First-principles data

At the HSE06 hybrid DFT level, chlorine substituting for selenium (Cl_Se) (site 1 of 3) in Nb2W2S5Se3 (P1) (substituted fraction x = 1/6) (remark: doubtful: it includes the strain energy of another functional's geometry) shows a substitutional energy of 0.72 eV.